First-principles data

C in Fd-3m, interstitial Al | HSE06 hybrid DFT (remark: a lower state may be missing; this method missed its lab check) | highest stable charge: 3 e | lowest stable charge: -2 e
CH3C(C)CHC(C)CH2 adsorbate on Ru(0001) | rev-vdW-DF2 | shortest bond from adsorbate C to surface Ru: 1.97 Å | longest C-C bond length within the adsorbate: 1.51 Å
Si2H6 adsorption complex on clean Ir(111), coverage 0.98 per nm², reacted: split into Si2H2 (on Ir) and 4 × H (on Ir), 4 Si-H bonds opened | r2SCAN+rVV10 | shortest bond from adsorbate Si to surface Ir: 2.26 Å | shortest bond from adsorbate H to surface Ir: 1.60 Å
vacuum-separated ZrO2 (112) slab containing 8 cation planes and constructed from the tetragonal structure (space group P42/nmc), hkl in the 3.6 × 3.6 × 5.2 Å cell setting, 1 NH3/37 Å² adsorbed on each face | PBEsol on r2SCAN+rVV10 geometries (remark: not checked against measurements; it may have no barrier to the lower form; only metastable) | surface energy (mean of both faces, relative to the crystal and free NH3 at 0 K): 0.96 J/m2 | energy relative to the bulk monoclinic (P21/c) phase and free NH3 at 0 K: 356.6 meV per cation | energy change from the bare film (per NH3 taken up, negative if favorable): -1.446 eV
non-crystalline Al2O3 with 7.2 surface OH groups per square nanometer, reaction MoCl5 → MoCl4* + Cl* at a full inhibitor layer of dichlorodimethylsilane (bound by SiMe2Cl2 + H* → SiC2H6Cl* + HCl; 3.6 per nm²), 1.11 nm² surface unit cell | r2SCAN+rVV10 (remark: not checked against measurements; a surface atom is drawn up, over an unknown barrier; an inhibitor lifts off the surface, over an unknown barrier; includes a rearrangement of the surface; one patch of a glass that a learned potential made; other bonds change too; the slab has a lower form; the top may be a constrained point on the way into the layer) | transition-state energy (relative to the separated reactants): 3.03 eV | shift of the transition-state energy by the inhibitor (inhibited less uninhibited surface, each at its best site): 4.79 eV
Br2 adsorbate on Si(111) with a complete Si–H termination layer, molecularly adsorbed at 0.87 per nm² | HSE06-D3//r2SCAN+rVV10 (remark: not checked against measurements; at best metastable, as a reacted form is lower in r2SCAN+rVV10) | adsorption energy (negative if bound): -0.37 eV
two-atom system of uncharged Sc and Sb in free space, lowest electronic state found, unrestricted calculation | scalar-relativistic r2SCAN | expectation value of S² (1.2 Å apart): 2.02 | expectation value of S² (1.3 Å apart): 2.01 | expectation value of S² (1.4 Å apart): 2.01 | expectation value of S² (1.5 Å apart): 2.01 | expectation value of S² (1.6 Å apart): 0.56 | expectation value of S² (1.8 Å apart): 0.48
an O vacancy near the interface of amorphous Al2O3 on amorphous InGaZn4O7, 1.3 Å into the amorphous Al2O3 from interface 2, at a site bonded to 2 Al + 1 In | HISS (remark: one site in one model; shallow levels aren't counted; includes a wider rearrangement of the stack; a lower structure may be missing) | stable charge across the gap of amorphous InGaZn4O7: 2 e
amorphous indium gallium zinc oxide with an atomic ratio of In:Ga:Zn = 2:1:3, Zn atom (bonded to 4 O; 3.85 Å from the defect) at an O vacancy (charge +2; the missing O was bonded to 2 In, 1 Ga and 1 Zn; nearest metals In at 2.4 Å, In at 2.5 Å, Zn at 2.6 Å, Ga at 2.8 Å and Zn at 2.9 Å) | LAK on r2SCAN geometries (remark: such values missed their lab check; a learned potential made the glass) | quadrupole coupling C_Q of ⁶⁷Zn: 26.1 MHz
gaseous Ti(NHMe)(OMe)3, name: trimethoxo(methylamido)titanium | ωB97X-D3(BJ) | zero-point energy: 4.881 eV
wurtzite Al0.75Sc0.25N with Ti on 12.5% of the cation sites and compensating vacancies on 4.17% of the cation sites, stress-free, one quasi-random Al28Sc12Ti6N48 cell, uniform polarization reversal through the layered hexagonal structure | r2SCAN meta-GGA (remark: not checked against measurements) | switching barrier: 51.1 meV per formula unit | energy of the reversed state relative to the start, with the dopants left in place: 9.4 meV per formula unit | spontaneous polarization (half the charge switched along c): 94.5 μC/cm²
non-crystalline InGaZnO4, Zn atom (bonded to 4 O; 3.99 Å from the defect) at an O vacancy (charge +2; the missing O was bonded to 2 Ga and 1 Zn; nearest metals Zn at 1.6 Å, Ga at 2.3 Å, Ga at 2.3 Å, Ga at 2.6 Å and Ga at 3.2 Å) | HSE06 on r2SCAN geometries (remark: such values missed their lab check; a learned potential made the glass) | quadrupole coupling C_Q of ⁶⁷Zn: 23.3 MHz
dried a-SiO2 with strained, exposed Si sites and 1.4 free OH/nm², SiH4 adsorbed, 1.45 nm² surface unit cell | HSE06-D3(BJ)//r2SCAN+rVV10 (remark: not checked against measurements; one patch of a glass that a learned potential made; the slab has a lower form) | molecular adsorption energy (negative if bound): -0.40 eV
monoclinic hafnium dioxide, substitutional carbon on the oxygen site next to substitutional yttrium on the hafnium site, charge state +3, 3-fold coordinated O site, C1 symmetry | RPBE at r2SCAN's lattice | mean distance from C to 2 O neighbours (for the defect's C): 1.300 Å
clean (111) surface of copper, surface Cu atom (bonded to 9 Cu, and to Ge of the adsorbate; level with the adsorbate-free surface's top heavy atom) beside reacted Ge(OMe)4 (split into C3H9GeO3 (on Cu) and CH3O (on Cu)), adsorbed at an areal density of 1.14/nm² | r2SCAN on r2SCAN+rVV10 geometries (remark: other products may be lower) | Bader charge of Cu (ground state): -0.09 e | Bader charge of Cu (with the core hole, counting its charge): 0.43 e
NiAl in Pm-3m, free-standing 1.21 nm thick (110) film, 6 atomic layers, with 8.6 F atoms/nm² adsorbed in an ordered layer on the top face, 300 K, current along [001], by projection on atomic spheres | r2SCAN meta-GGA | share of the ballistic conductance (on the adsorbed F): 1.7 % | share of the ballistic conductance (layer 1 from the top, Al/Ni): 16.5 % | share of the ballistic conductance (layer 2 from the top, Al/Ni): 15.6 % | share of the ballistic conductance (layer 3 from the top, Al/Ni): 14.5 % | share of the ballistic conductance (layer 4 from the top, Al/Ni): 16.1 % | share of the ballistic conductance (layer 5 from the top, Al/Ni): 16.1 %
electron ionization of gaseous RhF(NH2) with neutral loss of RhF to leave NH2⁺ and 2 free electrons | ωB97M-V//ωB97X-D3(BJ) (remark: not checked against measurements; a ground state's spin is unsure) | thermochemical threshold energy at 0 K: 13.79 eV
amorphous In-Ga-Zn oxide (In:Ga:Zn = 1:3:2), O atom (bonded to 2 Ga and 1 Zn; 3.35 Å from the defect) at interstitial H (charge -1; as a hydroxyl; nearest metals Ga at 2.4 Å, Zn at 2.5 Å, Zn at 2.5 Å, Zn at 2.7 Å and Ga at 2.7 Å) | r2SCAN meta-GGA (remark: such values missed their lab check; a learned potential made the glass; metals trap two of the electrons, and in HSE06 such forms are almost never as stable as charge +1; includes a lasting rearrangement of the glass) | quadrupole coupling C_Q of ¹⁷O: 5.29 MHz | field-gradient asymmetry η: 0.58
asymmetric (3 -2 5)/(-4 1 -5) GB (θ = 96°) in NiSi with the MnP structure | r2SCAN + Landauer transport (remark: this method missed its lab check on pure metals' clean boundaries; a lower structure may exist; may not be converged) | specific resistance: 2.10 fΩ m² | mean electron reflection probability (incident from the (3 -2 5) grain): 55.5 % | mean electron reflection probability (incident from the (-4 1 -5) grain): 56.6 % | Landauer conductance per area: 0.2669 ×10¹⁵ S/m²
single Ru adatom on the Mo(110) surface alloy with 25 at.% Sn in the outermost layer | DFT (PBEsol) (remark: not checked against measurements; the added element's arrangement is assumed) | hopping diffusion barrier in the easiest direction: 1.281 eV | barrier for exchange with a surface atom: 0.817 eV
two-dimensional MoS2 monolayer, one impact of a neutral 75 eV Ar atom, perpendicular incidence, nominal impact point 0.1 Å from the midpoint of the top layer's widest interatomic gap, incidence axis 1.73 and 1.87 Å from S atoms in that layer, Ts = 0 K, depth zero at the host's topmost atom and increasing into the bulk | r2SCAN molecular dynamics (remark: one trajectory, not a mean) | gain in potential energy (at 0.7 fs): -0.02 eV | gain in potential energy (at 4.1 fs): 0.15 eV | gain in potential energy (at 7.5 fs): 1.21 eV | gain in potential energy (at 11 fs): 5.08 eV | gain in potential energy (at 14.6 fs): 13.07 eV | gain in potential energy (at 18.5 fs): 19.31 eV
gas-phase dissociation Te(tBu)F⁺ → Te(tBu) + F⁺ | ωB97M-V//ωB97X-D3(BJ) (remark: not checked against measurements) | dissociation energy at 0 K: 12.96 eV
AuCu3-type Ga3Lu, relaxed using the r2SCAN functional | LAK | ballistic conductance per area (across the (001) plane): 0.813 ×10¹⁵ S/m² | ballistic conductance per area (across the (110) plane): 0.813 ×10¹⁵ S/m² | ballistic conductance per area (across the (111) plane): 0.797 ×10¹⁵ S/m²
a 2-atom Co cluster on monolayer 1T-SnS2, lowest form found, including any reaction with the surface | r2SCAN+rVV10 (remark: this method missed its lab check; it reacts with the surface, and a lower structure may well be missing) | binding energy per atom against isolated adatoms (positive if bound): 0.17 eV | binding energy per atom against free atoms (positive if bound): 4.15 eV